Calculated properties

ordered Ta0.5Nb0.5C (R3m); SevenNet-0 (machine-learned potential); volume: 12 Å³/atom